We ran PET-OMAD-S (machine-learned potential) on tetragonal Ba2BiTaO6 (space group I4/m) (+2.4% uniaxial strain along [001], other dimensions held) (remark: without LO-TO splitting) and found that its top optical phonon is 727 cm⁻¹.